First-principles data

According to DFT (r2SCAN), an atomically thin sheet of PbBr2 has an electron affinity of 4.1 eV. According to DFT-PBEsol, HfMoV2O8 [P2, #3] has an energy of formation of -2.5 eV/atom.